compound	space group	case	functional	remark	result
(100)-oriented PtPdSi surface	No. 119	film thickness 12.1 Å	r²SCAN+rVV10	doubtful: it includes the strain energy of another functional's geometry	surface energy σ 1.62 J m-2
K2AgBi	No. 63	-	revTPSS	-	m_h* (harmonic average over directions) 1.209 m_e
Ag6AsPO8	No. 195	-	PBEsol	doubtful	D(E) averaged from about 0.4 eV below to about 0.4 eV above E_F 0.081 states/eV per atom
In3TeSeS	P3m1	(11-20) surface, 6.2 Å film	PBE	-	calculated electronic band gap 0.00 eV